Computed values

When a surface Hf atom (bonded to 4 O, and to F of the adsorbate; 0.9 Å below the adsorbate-free surface's top heavy atom) beside intact adsorbed BF3 on bare (001) surface of monoclinic HfO2 (surface concentration Γ = 0.95 nm⁻²) is calculated with r2SCAN on r2SCAN+rVV10 geometries (remark: the surface is metastable, as it has a lower form; partly dissociated, with a bond stretched by over 18%; at best metastable, as a reacted form is lower; a bond of the surface opens), the Bader charge of Hf (ground state) is 2.57 e and the Bader charge of Hf (with the core hole, counting its charge) is 2.74 e.